According to HISS, an O vacancy near the interface of SiO2 on Si0.75Ge0.25(001) strained to Si (0.4 Å deep in a-SiO2, measured from interface 1) (remark: one site in one model; shallow levels aren't counted) has a charge state stable throughout the band gap of Si0.75Ge0.25 of 0.00 e.

According to HISS, Ge on Si's site near the interface of pseudomorphic Si0.75Ge0.25 on Si(001) (2.0 Å into the Si from interface 1, at a site bonded to 4 Si) (remark: one site in one model; shallow levels aren't counted) has a charge state stable throughout the band gap of Si0.75Ge0.25 of 0.00 e.